{"formula": "NbC", "sg": "F-43m", "case": "+0.75% uniaxial strain along [111]", "xc": "PET-OMat-S (machine-learned potential)", "energy difference ΔE with respect to the unstrained lattice [meV/atom]": 0.514, "σ_uniaxial (tensile > 0) [GPa]": 1.416}
{"formula": "GeZr2TiO8", "sg": "#115", "case": "in the unit cell of HfZr2TiO8", "xc": "DFT-PBE", "mean distance to the closest neighbouring atom [Å]": 2.002, "average Ge-site bond length (4 nearest neighbors) [Å]": 1.982}